Simulation summary

We ran time-dependent r2SCAN on Zn₅Se₄S (I4̄) and found that its main EELS peak energy (TDDFT) is 16.7 eV.

We ran DFT-r2SCAN on Nb₄Sr₅O₁₅ (P3̄c1) and found that its ε∞ (r2SCAN) is 4.49.

When PaSc3Pd12 (Im-3m) is calculated with DFT-r2SCAN, the magnetic moment per atom is 0.00 Bohr magnetons per atom.

When Re₂V₃Ge (P6₃/mmc) is calculated with r2SCAN, from the Fermi surface, the average plasma frequency is 2.82 eV.

When γ-Ca2SiO4 (Pnma) is calculated with PBE0, the calculated minimum direct band gap is 6.81 eV, the density is 2.97 g/cm³ and the energy above the lowest-energy combination of other phases is -35 meV/atom. Measurements on Ca2SiO4 (Pnma) find a density of 2.97 g/cm³ (γ (olivine structure), 293 K).

We ran DFT-r2SCAN on Al₃Ba₃Si₂ (Cmcm) and found that its formation energy is -0.39 eV per atom.

We ran Boltzmann equation in r2SCAN on CuGeAsTe (R3m) (remark: without scattering by electrons; metallic, and in good metals electrons carry most of the heat; the lattice part leaves out scattering by electrons, so may be too high) and found that its κe at 300 K (Wiedemann–Franz, r2SCAN) is 15.00 W/(m·K), its lattice thermal conductivity anisotropy ratio κ_max/κ_min at 300 K (BTE, r2SCAN) is 1.06, its lowest directional κL at 300 K (r2SCAN, phonon BTE) is 12.32 W/(m·K) and its average κL at 300 K (BTE, r2SCAN) is 12.77 W/(m·K).

We ran DFT-HSE06 on La6In11NbO28 (C2) and found that its calculated E_gap is 3.90 eV.

When V2CAs (P63/mmc) is calculated with DFT-r2SCAN, the calculated E_gap is 0.00 eV. In the lab, it shows a band gap of 0 eV (MAX phase, a metal, no gap).

We ran DFT-r2SCAN on Cu₃Th (Cmcm) and found that its formation energy is -0.15 eV per atom.

We ran r2SCAN+U on CoFe₃P₄O₁₆ (Pm) and found that its shear modulus μ is 53 GPa and its elastic modulus is 124 GPa.

When NbTi₂La₂CsO₁₀ (P4mm) is calculated with DFT-r2SCAN, the bulk modulus B0 is 94 GPa.

When Al₂Zn₃Te₆ (R3) is calculated with DFT-r2SCAN, the density is 5.04 g/cm³, the energy above the lowest-energy combination of other phases is 17 meV/atom and the cohesive energy per atom is 2.84 eV per atom.

When Hf₅Si₄ (P4₁2₁2) is calculated with DFT-r2SCAN, the atomic volume is 17.7 Å3/atom.

When InBa₂O₃I (P4/nmm) is calculated with AMSET without the carriers' screening of phonons (r2SCAN's bands fitted to HSE06's, with spin-orbit coupling), the AMSET-calculated hole mobility μh at 600 K is 2 cm²/(V s), the AMSET-calculated p-type power factor maximized over carrier concentration at 600 K is 0.6 μW/(cm K²), the Seebeck coefficient calculated with AMSET at 600 K and a hole concentration of 10¹⁹ cm⁻³ is 347 μV K⁻¹, the peak p-type ZT at 600 K with an assumed lattice thermal conductivity is 0.04, the hole mobility μh at 600 K along the second-highest-mobility axis (AMSET) is 3 cm²/(V s) and the 1/τ_POP (holes, pure crystal, 600 K) is 676.0 per ps.

When La₇GeP₅ (Cmcm) is calculated with r2SCAN+rVV10, the atomic volume is 28.9 Å3/atom.